DFT results

trigonal magnesium cadmium oxide MgCdO$_2$ (P3m1, No. 156)
functional: DFT (r2SCAN)
electron density-of-states effective mass: 0.26 m_e
hole density-of-states effective mass: 5.43 m_e
lightest principal electron mass: 0.26 m_e
m*$_e$ along the heaviest axis: 0.27 m_e
energy separation between the CBM and the opposite-spin conduction band edge: 0.00 eV
smallest energy separation to the next band among states near the valence band maximum: 0.00 eV

NbS$_3$-I (P$\bar{1}$, No. 2)
functional: r2SCAN+rVV10
formation energy of a surface S vacancy: 0.77 eV

(101)-oriented orthorhombic dysprosium rhodium antimonide DyRhSb surface (Pnma, No. 62)
functional: DFT (r2SCAN)
γ$_{surf}$: 1.1 J m⁻²

double perovskite La$_2$ZnRhO$_6$, double counting: following, kelvin: 600
functional: r2SCAN+DMFT at 600 K, paramagnetic
largest long-time local moment (z component, paramagnetic DMFT): 0.77 μB

cubic UNi$_4$Pt intermetallic (F$\bar{4}$3m, No. 216), (110) surface plane
functional: DFT (r2SCAN)
remark: on (110), O next to Ni and U, H to Ni
dissociative chemisorption energy of H$_2$O with fragments on neighbouring sites at the r²SCAN level: -2.20 eV

monoclinic copper mercury indium telluride CuHgInTe$_3$ (Cm, No. 8)
functional: the study of doping limits (r2SCAN+rVV10, against HSE06's band edges)
n-type Fermi-level pinning position below the conduction band edge: 0.13 eV
p-type pinning level E$_{pin}$ − E$_{VBM}$: -0.05 eV
lower of the two doping limits, each measured into the gap from its band edge: -0.05 eV

tetragonal Ta$_2$Nb$_3$Mo$_2$ intermetallic (I4/mmm, No. 139)
functional: DFT (r2SCAN)
net spin moment: 0.0 μ_B/atom

orthorhombic potassium silver phosphide K$_2$AgP (Cmcm, No. 63)
functional: DFT (r2SCAN)
formation enthalpy: -0.5 eV atom⁻¹

(20$\bar{1}$)-oriented monoclinic Hf$_2$Sb$_3$Te surface (Cm, No. 8)
functional: RPBE
remark: on the Sb side of (20−1), next to Hf
dissociative adsorption barrier of gas-phase H$_2$ (RPBE): 0.72 eV
RPBE transition-state energy for H$_2$ dissociation: 0.72 eV

β-AgVO$_3$ (Cm, No. 8)
functional: DFT (r2SCAN)
formation enthalpy: -1.9 eV atom⁻¹

(100)-oriented monoclinic hafnium zirconium nitride HfZr$_4$N surface (C2/c, No. 15)
functional: DFT (r2SCAN)
remark: on (100), nearest to Zr
r²SCAN barrier height ΔE‡ for dissociating adsorbed H$_2$O: 0.08 eV
transition-state (TS) energy for H$_2$O splitting at the r2SCAN level: -1.152 eV

tetragonal hafnium zirconium carbide HfZr$_4$C$_4$ (I4/m, No. 87)
functional: DFT (r2SCAN)
net spin moment: 0.0 μ_B/atom

cubic TiFeBe$_2$ intermetallic (Fm$\bar{3}$m, No. 225)
functional: DFT (r2SCAN)
V/N: 11 Å³/atom

NaCl-type NdSb
functional: r2SCAN+rVV10
remark: 4f levels left out
computed bandgap: 0.0 eV

orthorhombic Yb$_3$B$_5$O$_{12}$ (Pmna, No. 53)
functional: hybrid DFT (HSE06)
computed smallest direct gap: 4.41 eV

Sn3TeSe2 (P-3m1)
functional: vdW-DF3-opt2
net spin moment: 0.0 μ_B/atom

Sr2CaP2 (Cmc21)
functional: a fit to the RPA's screening (on r2SCAN's bands)
inverse screening length: 1.17 Å⁻¹

rhombohedral Sb$_2$TeSe$_2$ (R$\bar{3}$m, No. 166)
functional: G0W0 with spin-orbit coupling
computed bandgap: 0.5 eV

trigonal Rh$_2$Cu intermetallic (P$\bar{3}$m1, No. 164)
functional: DFT (r2SCAN)
K$_0$: 235 GPa

monoclinic Au(SO$_2$)(AsF$_6$) (P2$_1$/c, No. 14)
functional: hybrid DFT (HSE06)
computed smallest direct gap: 2.84 eV

triclinic Sr$_3$Ge$_2$B$_6$O$_{16}$ (P$\bar{1}$, No. 2)
functional: r2SCAN+U ΔSCF, scaled to measurement
estimated E$_{abs}$ (Eu²⁺, lowest 4f→5d): 2.90 eV

Hg2CdZnS4 (I-42m), interstitial H
functional: the study of a defect in DD-RSH-CAM (with r2SCAN's lattice and size correction)
H⁺ interstitial formation energy for E$_F$ at the top of the valence band (DD-RSH-CAM, chemical potential set by H$_2$ gas): -0.14 eV

YNiBiO (P4/nmm)
functional: DFT (r2SCAN)
theoretical density: 8.16 g/cm^3
energy relative to competing phases: 168 meV atom⁻¹
crystal binding energy relative to isolated atoms: 5.15 eV atom⁻¹
Fermi-level density of states: 0.51 per eV per atom

tetragonal magnesium cobalt boride MgCo$_2$B$_2$ (I4/mmm, No. 139), spin-restricted
functional: DFT (r2SCAN)
K$_0$: 193 GPa

(031)-oriented orthorhombic strontium niobium oxide SrNb$_6$O$_{16}$ surface (Amm2, No. 38)
functional: DFT (r2SCAN)
γ$_{surf}$: 0.9 J m⁻²

CoSb3 (Im-3)
functional: r2SCAN+rVV10
formation enthalpy: -0.1 eV atom⁻¹
expt.: formation enthalpy -15 kcal/mol, or -0.163 eV/atom (298 K)

orthorhombic MgZn intermetallic (Pmma, No. 51)
functional: DFT (r2SCAN)
lowest energy change on exchanging the positions of two dissimilar atoms: 0.54 eV

rhombohedral thallium iron fluoride TlFeF$_6$ (R$\bar{3}$, No. 148)
functional: hybrid DFT (HSE06)
computed smallest direct gap: 4.42 eV
theoretical density: 5.06 g/cm^3
energy relative to competing phases: 9 meV atom⁻¹

tetragonal palladium tin arsenide Pd$_8$Sn$_2$As (P4/mmm, No. 123)
functional: DFT (LDA)
formation enthalpy: -0.5 eV atom⁻¹

triclinic Ag$_{16}$Cd$_8$PtSi$_7$O$_{32}$ (P1, No. 1)
functional: DFT (r2SCAN)
formation enthalpy: -1.3 eV atom⁻¹

(0001)-oriented hexagonal molybdenum gallium carbide Mo$_2$Ga$_2$C surface (P6$_3$/mmc, No. 194)
functional: the study of adsorption in HSE06 (starting from r2SCAN's structures)
HSE06-calculated hydrogen adsorption energy ΔE_H: -0.57 eV
HSE06-calculated chlorine adsorption energy ΔE_Cl: -1.45 eV
E$_{ads}$(H) − E$_{ads}$(Cl) (HSE06): 0.88 eV

monoclinic Ba$_3$HoCr$_4$(PO$_4$)$_8$ (C2, No. 5)
functional: r2SCAN+U
formation enthalpy: -2.7 eV atom⁻¹